[PET-MAD-S 1.6 (machine-learned potential)] Rb2Te (Fm-3m), on the lattice of Rb2Se (remark: without LO-TO splitting): highest zone-center phonon frequency = 117 cm-1
[DFT-PBE] NiAs-type PtSb, (112̄0) in-plane biaxial strain of -2% (remark: without LO-TO splitting): highest zone-center phonon frequency = 196 cm-1